Calculated properties

Crystal; Space group; Theory; Result; experiment
Bi4SbS7; Cm, No. 8; r²SCAN+rVV10; "density 6.44 g/cm³; energy above competing phases 87 meV/atom; cohesive energy 3.21 eV/atom; states at Fermi level 0.31 per eV per atom"; -
Ti3CsO6; C2/m, No. 12; DFT (r2SCAN); "density 4.19 g/cm³; energy above competing phases 5 meV/atom; cohesive energy 6.30 eV/atom; states at Fermi level 0.37 per eV per atom"; -
ZnCd6Sb2Te4; C2/c, No. 15; r²SCAN+rVV10; "density 6.00 g/cm³; energy above competing phases 25 meV/atom; cohesive energy 2.27 eV/atom"; -
RbPbCl3 (rubidium lead trichloride); Pnma, No. 62; r²SCAN+rVV10; "density 4.09 g/cm³; energy above competing phases 27 meV/atom; cohesive energy 3.37 eV/atom"; -
BiBaRbF6; Cm, No. 8; r²SCAN+U; "density 5.40 g/cm³; energy above competing phases 26 meV/atom"; -
Co3Ta; P6_3/mmc, No. 194; DFT (r2SCAN); "density 12.46 g/cm³; energy above competing phases 25 meV/atom; states at Fermi level 0.60 per eV per atom"; Co3Ta (α, Cu3Au type, Pm-3m): density = 12.25 g/cm³ (X-ray density, metastable phase, X-ray diffraction)
Hf5As4; I4/m; DFT (r2SCAN); "density 10.68 g/cm³; energy above competing phases 258 meV/atom; cohesive energy 5.63 eV/atom; states at Fermi level 0.47 per eV per atom"; -
Cs4TeO5; C2, No. 5; DFT (r2SCAN); "density 5.04 g/cm³; energy above competing phases -72 meV/atom; cohesive energy 3.46 eV/atom"; -
TiCr2FeCa2O8; Pmn2_1, No. 31; DFT (r2SCAN); "density 4.71 g/cm³; energy above competing phases 67 meV/atom; cohesive energy 5.82 eV/atom; states at Fermi level 0.09 per eV per atom"; -
TcK2O3F3; P3m1, No. 156; r²SCAN+rVV10; "density 3.65 g/cm³; energy above competing phases -54 meV/atom"; -
SnMg22Te24; Amm2, No. 38; DFT (r2SCAN); "density 3.84 g/cm³; energy above competing phases 19 meV/atom; cohesive energy 3.02 eV/atom"; -
Cs3Ti8O8N4; P-3m1; DFT (r2SCAN); "density 5.34 g/cm³; energy above competing phases 68 meV/atom; cohesive energy 5.99 eV/atom; states at Fermi level 0.31 per eV per atom"; -
ScLi3Cl6; P6_3/mcm, No. 193; r²SCAN+rVV10; "density 2.29 g/cm³; energy above competing phases 21 meV/atom; cohesive energy 3.95 eV/atom"; -
TaGaPbSrO6; R3, No. 146; DFT (r2SCAN); "density 8.60 g/cm³; energy above competing phases 24 meV/atom; cohesive energy 5.83 eV/atom"; -
NaBi4S7; P-3m1; r²SCAN+rVV10; "density 5.98 g/cm³; energy above competing phases 94 meV/atom; cohesive energy 3.23 eV/atom; states at Fermi level 0.48 per eV per atom"; -
NaDyTe2; R-3m; r²SCAN+rVV10; "density 5.92 g/cm³; energy above competing phases -108 meV/atom"; -
CoFe4Sb4; I4/m, No. 87; DFT (r2SCAN); "density 7.52 g/cm³; cohesive energy 3.65 eV/atom; states at Fermi level 0.483 per eV per atom"; -
Mo2Zr3N6; P-6m2, No. 187; DFT (r2SCAN); "density 7.54 g/cm³; energy above competing phases 274 meV/atom; cohesive energy 6.27 eV/atom; states at Fermi level 0.50 per eV per atom"; -
AgInHfS4; P2/m; r²SCAN+rVV10; "density 5.66 g/cm³; energy above competing phases 57 meV/atom; cohesive energy 4.57 eV/atom"; -
VNb3O10; Imm2, No. 44; DFT (r2SCAN); "density 3.77 g/cm³; energy above competing phases 56 meV/atom; cohesive energy 6.49 eV/atom"; -
CuV2O5; P-1; r²SCAN+U; "density 4.46 g/cm³; energy above competing phases 4 meV/atom"; -
PdW2Ta3Sb; I4/mmm, No. 139; DFT (r2SCAN); "density 14.39 g/cm³; energy above competing phases 102 meV/atom; cohesive energy 6.75 eV/atom; states at Fermi level 0.56 per eV per atom"; -
TiFe2BiLa2Ca2RbO12; P-1, No. 2; DFT (r2SCAN); "density 5.66 g/cm³; energy above competing phases 27 meV/atom; cohesive energy 5.72 eV/atom"; -
ZrAuCd; Pnma; DFT (r2SCAN); "density 11.00 g/cm³; cohesive energy 3.73 eV/atom; states at Fermi level 0.52 per eV per atom"; -